Simulation summary

Within DFT-LDA, Hg2CdTe3 [P-3m1] is found to have a calculated band gap of 0.00 eV.

Mg3V2S8 [R-3m] was studied in LAK (remark: doubtful: it includes the strain energy of another functional's geometry), where its energy of formation equals -0.98 eV per atom.

Within DFT (PBEsol), L12 TiPt3 [Pm-3m] (remark: doubtful) is found to have a density of states within about 0.2 eV of the Fermi level of 0.450 states/eV per atom and a mean Fermi velocity of 2.456 10⁵ m/s.

Within DFT (PBEsol), Sn2Ta2O7 [C2/m] (+3% (001) biaxial strain, out-of-plane dimension fixed) is found to have a hole mass (harmonic mean over directions) of 0.983 m_e, an energy relative to the unstrained cell of 17.09 meV/atom and a mean in-plane stress, positive in tension of 6.464 GPa.

Within DFT (PBEsol), ZrNbCAs [P-3m1] (P-3m1 chemical order, 15% hetero-pairs) is found to have an energy of formation of -0.91 eV per atom.

MoAl8 [I4/mmm] was studied in LDA+SOC, where its density of states within about 0.2 eV of the Fermi level equals 0.488 states/eV per atom.

BaGa4O7 [Pmn2_1] ((001) biaxial strain, ε = -1%) was studied in DFT (PBEsol), where its mean electron mass equals 0.33 electron masses.

AlB3N2As2 [P-6m2] was studied in rev-vdW-DF2, where its energy of formation equals 1.55 eV per atom.